Within r2SCAN meta-GGA, ScNb2O6 (P21/c) is found to have an ε∞ (r2SCAN) of 6.82.
the potassium silver arsenide K3Ag3As2 (R-3m, #166) (temperature: 300) was studied in Boltzmann equation in PET-MAD, on a structure that the potential relaxed and DFT didn't, where its off-diagonal share of the lattice thermal conductivity at 300 K in an MLIP-based BTE calculation equals 20.60 %, its relative contribution of four-phonon processes to the scattering of heat-carrying modes at 300 K, from the Boltzmann transport equation with a machine-learned potential equals 16.8 %, its Λ50 at 300 K (phonon BTE, MLIP) equals 6.1 nm, its aa component of the lattice thermal conductivity tensor at 300 K (phonon Boltzmann equation, ML interatomic potential) equals 0.66 W/(m·K), its lattice contribution to the thermal conductivity along b at 300 K (Boltzmann transport, ML interatomic potential) equals 0.66 W/(m·K) and its c-axis lattice thermal conductivity at 300 K from the Boltzmann transport equation with a machine-learned potential equals 0.58 W/(m·K).